Computed values

| Formula | Symmetry | Case | Theory | Remark | Energy of formation [eV] |
|---|---|---|---|---|---|
| B2 Co8 Ni1 Si4 | No. 121 | Co_{B}[0], 30-site supercell, all Δμ = 0 relative to the elemental phases | MS0 | doubtful: it includes the strain energy of another functional's geometry | 0.32 |
| Mg5 O6 Zn1 | No. 123 | Zn_{Mg}[0] (site 3 of 3), 48-site supercell, all Δμ = 0 relative to the elemental phases | DFT-HSE06 | - | 2.78 |
| Fe1 Ir2 | No. 15 | Cᵢ[0], Fe-rich limit, 48-atom supercell | DFT-PBEsol | - | 1.64 |
| ordered Hf₀.₅Zr₀.₂₅Ti₀.₂₅Te₂ | - | V_{Te}[0] (next to 2 Hf and 1 Ti) in a sheet, 36-site supercell, all Δμ = 0 relative to the elemental phases | DFT-HSE06 | doubtful: it includes the strain energy of another functional's geometry | 2.43 |
| Ba3 Hf2 O9 Sc1 | No. 164 | V_{Ba}[0] (site 1 of 2), 30-site supercell, all Δμ = 0 relative to the elemental phases | DFT-PBEsol | - | 9.35 |
| Ti5Ga3 | C2/c | neutral Ti vacancy (6-fold site), 32-atom cell, Ga-rich | DFT-HSE06 | doubtful: it includes the strain energy of another functional's geometry | 1.21 |
| Ca1 F8 Zn3 | No. 8 | Fᵢ[0], 36-site supercell, all Δμ = 0 relative to the elemental phases | DFT-r2SCAN | - | 0.38 |
| MnCoB2 | Pmc21 | neutral B vacancy (site 1 of 2), 32-atom cell, from the pure elements | PET-OMat-S (machine-learned potential) | - | 1.26 |